r2SCAN+rVV10 run on triclinic C9H24CoNP2S [P-1, no. 2] finished: N 2p orbital occupancy per atom = 3.7, nitrogen 2p band centre (filled states only, valence band top at zero) = -4.81 eV, H 1s orbital occupancy per atom = 0.6, hydrogen 1s band centre (filled states only, valence band top at zero) = -5.58 eV, Co 3d orbital occupancy per atom = 7.7, cobalt 3d band centre (filled states only, valence band top at zero) = -0.99 eV